When MoPt/a-HfSiO4 is calculated with r²SCAN with HSE06 band edges (remark: a learned potential made the glass; doubtful), the p-type barrier height is 4.18 eV.